## bare W(110), reaction Mo(PhEt)2 → C16H19Mo* + H* (by C-H scission; Mo(PhEt)2 = bis(ethylbenzene)molybdenum) at a full inhibitor layer of (dimethylamino)trimethylsilane (bound by SiMe3(NMe2) → SiC5H14N* + ½ H2; 2.0 per nm²), 1.48 nm² cell, gas at 10 Pa
transition-state theory on r2SCAN+rVV10 results
remark: not checked against measurements; a structure isn't fully relaxed; an unconfirmed saddle; other bonds change too; the inhibitors move aside, over an unknown barrier; with estimated vibrations
base-10 logarithm of the reactive sticking coefficient, 250 °C: -8.0

## gas-phase insertion Si(CH3)3(N(CH3)2) + SiCl2 → CH3N(CH3)Si(CH3)2SiCl2CH3
transition-state theory with Eckart tunneling on ωB97M-V//ωB97X-D3(BJ) results
remark: this method missed its lab check on rates; may be far slower at low pressure
log10 P_rxn (per collision, T = 100 °C, high-pressure limit): -20.0
log10 P_rxn (per collision, T = 200 °C, high-pressure limit): -17.3
log10 P_rxn (per collision, T = 300 °C, high-pressure limit): -15.5
log10 P_rxn (per collision, T = 400 °C, high-pressure limit): -14.2

## gas-phase abstraction Al(CH3CH(CH3)O)(CH3)2 + OH → Al(CH3CH(CH3)O)(CH2)(CH3) + H2O
transition-state theory with Eckart tunneling on ωB97M-V//ωB97X-D3(BJ) results
remark: in ωB97M-V at 300 °C it's limited by collisions, so only an upper bound; overstated, as the saddle lies below the reactants; the pair may be trapped as a complex
log10 P_rxn (per collision, T = 100 °C, high-pressure limit): 0.0
log10 P_rxn (per collision, T = 200 °C, high-pressure limit): 0.0
log10 P_rxn (per collision, T = 300 °C, high-pressure limit): 0.0
log10 P_rxn (per collision, T = 400 °C, high-pressure limit): 0.0

## bare Co(0001), reaction MoO2Cl2 → MoO2Cl* + Cl*, 0.84 nm² cell, gas at 10 Pa
transition-state theory on rev-vdW-DF2//r2SCAN+rVV10 results
remark: this method missed its lab check on sticking probabilities; an upper limit; no saddle was found
base-10 logarithm of the reactive sticking coefficient, 250 °C: 0.0

## clean molybdenum (110) surface, reaction Mo(PhEt)2 → C16H19Mo* + H* (by C-H scission; Mo(PhEt)2 = bis(ethylbenzene)molybdenum) at a full inhibitor layer of 3-hexyne (bound by hexyne → C6H9* + ½ H2; 3.3 per nm²), less one molecule per cell,, 1.54 nm² supercell, gas pressure 10 Pa
transition-state theory on r2SCAN+rVV10 results
remark: not checked against measurements; a structure isn't fully relaxed; with estimated vibrations
base-10 logarithm of the reactive sticking coefficient, 250 °C: -3.3

## gas-phase oxidative addition MoCp(CO)(NO) + CH3CH2I → Mo(C2H5)CpI(CO)(NO)
transition-state theory with Eckart tunneling on ωB97M-V//ωB97X-D3(BJ) (ωB97X-V for some structures) results
remark: this method missed its lab check on rates; may be far slower at low pressure; backside and radical paths weren't searched
log10 P_rxn (per collision, T = 100 °C, high-pressure limit): -8.2
log10 P_rxn (per collision, T = 200 °C, high-pressure limit): -7.8
log10 P_rxn (per collision, T = 300 °C, high-pressure limit): -7.5
log10 P_rxn (per collision, T = 400 °C, high-pressure limit): -7.3

## gas-phase reaction Si(CH3)3(NHSi(CH3)3) + SiH(NH2)3 → SiH(CH3)3 + Si(CH3)3(NHSi(NH2)3), second reactant: a molecular model of a hydride on nitride; surface modeled: silicon nitride
transition-state theory with Eckart tunneling on ωB97M-V//ωB97X-D3(BJ) results
remark: not checked against measurements
log10 P_rxn (per collision, T = 100 °C, high-pressure limit): -26.8
log10 P_rxn (per collision, T = 200 °C, high-pressure limit): -22.9
log10 P_rxn (per collision, T = 300 °C, high-pressure limit): -20.3
log10 P_rxn (per collision, T = 400 °C, high-pressure limit): -18.5

## Cu2O(100) model of the Cu native oxide, with 5.6 bridging OH sites per nm², reaction [C6H6N]* + MoCl5 → Cl* + [C6H6N]MoCl4 at a full inhibitor layer of aniline (bound by aniline + OH* → C6H6N* + H2O; 4.2 per nm²), 1.43 nm² supercell, gas pressure 10 Pa
transition-state theory on rev-vdW-DF2//r2SCAN+rVV10 results
remark: not checked against measurements; a surface atom is drawn up, over an unknown barrier; from a constrained structure, not a true saddle; its electronic state is in doubt; with estimated vibrations
base-10 logarithm of the reactive sticking coefficient, 400 °C: -16.0

## gas-phase reaction Al(CH3CH(CH3)O)(CH3)2 + HOSiH2OSiH2OH → Al(OSiH2OSiH2OH)(CH3CH(CH3)O)(CH3) + CH4, path: direct proton transfer from the second OH; second reactant: a molecular model of a pair of neighbouring silanols; surface modeled: silica
transition-state theory with Eckart tunneling on ωB97M-V//ωB97X-D3(BJ) results
remark: not checked against measurements; overstated, as the saddle lies below the reactants
log10 P_rxn (per collision, T = 100 °C, high-pressure limit): -2.0
log10 P_rxn (per collision, T = 200 °C, high-pressure limit): -3.3
log10 P_rxn (per collision, T = 300 °C, high-pressure limit): -4.2
log10 P_rxn (per collision, T = 400 °C, high-pressure limit): -4.8

## clean TiN(100) surface, reaction Ru(tmm)(CO)3 → Ru(tmm)(CO)2* + CO* (Ru(tmm)(CO)3 = tricarbonyl(trimethylenemethane)ruthenium) at a full inhibitor layer of pivalic acid (bound by tBuCOOH → C5H9O2* + ½ H2; 3.9 per nm²), 1.78 nm² supercell, gas pressure 10 Pa
transition-state theory on r2SCAN+rVV10 results
remark: not checked against measurements; from a constrained structure, not a true saddle; the reference layer relaxed to a lower form; with estimated vibrations
base-10 logarithm of the reactive sticking coefficient, 250 °C: -59.1

## amorphous SiO2 film surface with an areal OH density of 4.1/nm², reaction O-H* + Hf(NEtMe)4 → O-Hf(NEtMe)3* + HNEtMe (with further changes of bonds; Hf(NEtMe)4 = tetrakis(ethylmethylamido)hafnium), 1.45 nm² supercell, gas pressure 10 Pa
transition-state theory on optB88-vdW//r2SCAN+rVV10 results
remark: r2SCAN+rVV10 missed its lab check on sticking probabilities; an upper limit; no saddle was found; one patch of a glass that a learned potential made; the slab has a lower form
base-10 logarithm of the reactive sticking coefficient, 250 °C: 0.0

## amorphous HfO2 film surface with an areal OH density of 6.7/nm², reaction O-H* + Hf(NMe2)4 → O-Hf(NMe2)3* + HNMe2 (Hf(NMe2)4 = tetrakis(dimethylamido)hafnium) at a full inhibitor layer of butanethiol (bound by BuSH + OH* → C4H9S* + H2O; 3.3 per nm²), 1.19 nm² supercell, gas pressure 10 Pa
transition-state theory on optB88-vdW//r2SCAN+rVV10 results
remark: not checked against measurements; no saddle was found; one patch of a glass that a learned potential made; the products lie above the transition state; with estimated vibrations
base-10 logarithm of the reactive sticking coefficient, 250 °C: -4.9

## gas-phase reaction WO2Cl2 + HCOOH → WO2(HCOO)Cl + HCl
transition-state theory with Eckart tunneling on ωB97M-V//ωB97X-D3(BJ) results
remark: this method missed its lab check on rates; a lower saddle may exist
log10 P_rxn (per collision, T = 100 °C, high-pressure limit): -9.0
log10 P_rxn (per collision, T = 200 °C, high-pressure limit): -8.1
log10 P_rxn (per collision, T = 300 °C, high-pressure limit): -7.5
log10 P_rxn (per collision, T = 400 °C, high-pressure limit): -7.1

## amorphous TiO2 film surface with an areal OH density of 4.1/nm², reaction C3H9OSi* + H2 → C3H10OSi + H* at a full inhibitor layer of (dimethylamino)trimethylsilane (bound by SiMe3(NMe2) + H* → SiC3H9* + C2H7N; 3.4 per nm²), 1.46 nm² supercell, gas pressure 10 Pa
transition-state theory on r2SCAN+rVV10 results
remark: this method missed its lab check on layers' densities and losses; one patch of a glass that a learned potential made
base-10 logarithm of the reactive sticking coefficient, 250 °C: -19.0

## the gas-phase reaction Si(CH3)2(N(CH3)2)2 + C6H5OH → Si(CH3)2(OC6H5)(N(CH3)2) + HN(CH3)2, second reactant: a molecular model of a phenolic hydroxyl; surface modeled: an oxidised carbon mask, or a resist
transition-state theory with Eckart tunneling on ωB97M-V//ωB97X-D3(BJ) results
remark: not checked against measurements; part of the path wasn't followed, so the barrier may be higher
log10 P_rxn (per collision, T = 100 °C, high-pressure limit): -13.9
log10 P_rxn (per collision, T = 200 °C, high-pressure limit): -12.6
log10 P_rxn (per collision, T = 300 °C, high-pressure limit): -11.7
log10 P_rxn (per collision, T = 400 °C, high-pressure limit): -11.0

## gas-phase protolysis RuCp2 + HCl → RuCpCl + CpH
transition-state theory with Eckart tunneling on ωB97M-V//ωB97X-D3(BJ) results
remark: this method missed its lab check on rates
log10 P_rxn (per collision, T = 100 °C, high-pressure limit): -25.4
log10 P_rxn (per collision, T = 200 °C, high-pressure limit): -20.7
log10 P_rxn (per collision, T = 300 °C, high-pressure limit): -17.6
log10 P_rxn (per collision, T = 400 °C, high-pressure limit): -15.4